Calculated properties

At the the study of adsorption in HSE06 (starting from r2SCAN's structures) level, the (10-10) face of O3PbTc (space group P31c) shows an E_ads of H2O (HSE06) of -0.80 eV.
At the the study of adsorption in HSE06 (starting from r2SCAN+rVV10's structures) level, the (100) face of CdCoS2 (space group Pna21) (slab: large) shows an E_ads of H2O (HSE06) of -0.66 eV.
According to the study of adsorption in HSE06 (starting from r2SCAN's structures), the (110) face of AgCuMgS4Si (space group I-4) (slab: large) has an E_ads of H2O (HSE06) of -1.68 eV.
According to the study of adsorption in HSE06 (starting from r2SCAN's structures), the (100) surface of Hf5W3O19 (space group P-1) has an E_ads of H2O (HSE06) of -1.02 eV, an E_ads of NH3 (HSE06) of -1.29 eV and an E_ads(H2O) − E_ads(NH3) (HSE06) of 0.27 eV.
At the the study of adsorption in HSE06 (starting from r2SCAN's structures) level, the (101) face of anatase O2Ti (space group I41/amd) shows an E_ads of H2O (HSE06) of -0.67 eV, an E_ads of NH3 (HSE06) of -0.88 eV and an E_ads(H2O) − E_ads(NH3) (HSE06) of 0.21 eV.
According to the study of adsorption in HSE06 (starting from r2SCAN's structures), the (001) face of β-O5PV (space group Pnma) has an E_ads of H2O (HSE06) of -0.96 eV, an E_ads of NH3 (HSE06) of -1.32 eV and an E_ads(H2O) − E_ads(NH3) (HSE06) of 0.36 eV.
At the the study of adsorption in HSE06 (starting from r2SCAN's structures) level, the (10-14) face of B2CaGeO6 (space group R-3) shows an E_ads of H2O (HSE06) of -0.88 eV.
At the the study of adsorption in HSE06 (starting from r2SCAN's structures) level, the (211) surface of MnTi4O10 (space group I41/a) shows an E_ads of H2O (HSE06) of -0.79 eV, an E_ads of NH3 (HSE06) of -1.29 eV and an E_ads(H2O) − E_ads(NH3) (HSE06) of 0.51 eV.